Calculated properties

C1 Ge1 (space group P63/mmc, No. 194) / PBE / calculated band-gap energy: 0.5 eV
NbW2MoSi8 (space group P2/m), +0.75% biaxial strain in the (010) plane / LDA / distance from Mo to its farthest first-shell neighbor: 2.645 angstrom / lattice strain Δd/d0 of the (010) planes: -0.555 %
KLiNbCl6 (space group F-43m) / SevenNet-l3i5 (machine-learned potential) / wavenumber of the lowest-lying optical phonon at the Brillouin zone centre (negative if imaginary): -188.0 cm⁻¹
Co2 Fe1 Te4 (space group C2/m, No. 12), under 10 GPa pressure / revPBE / calculated band-gap energy: 0.0 eV
Mo1 O3, 2D sheet, +2% in-plane biaxial strain / PBEsol / EA: 6.7 eV
Bi1 Cu1 Li1 Rh1 (space group F-43m, No. 216) / PBEsol / DOS within ~0.2 eV of EF: 0.589 states/eV per atom / mean Fermi speed: 5.294 10⁵ m/s
Hf2 O6 Ti1 (space group Immm, No. 71) / PBE / formation enthalpy: -3.2 eV per atom
O3-NaScO2, uniaxially strained by -1.2% along [0001] / PBE / calculated band-gap energy: 4.0 eV
breithauptite (NiSb), uniaxially strained by +1% along [0001] / PBEsol / wavenumber of the lowest-lying optical phonon at the Brillouin zone centre (negative if imaginary): 135.3 cm⁻¹
Au1 Cu2 (space group P-3m1, No. 164) / revPBE / calculated band-gap energy: 0.0 eV
high-temperature clinoenstatite (MgSiO3) (space group C2/c, No. 15) / PBEsol / average electron effective mass: 0.43 m0
Hf1 Mg1 O7 Si2 (space group C2, No. 5), biaxially strained by +2.4% in the (010) plane, cell otherwise fixed / r2SCAN+D3(BJ)-ATM / average electron effective mass: 0.61 m0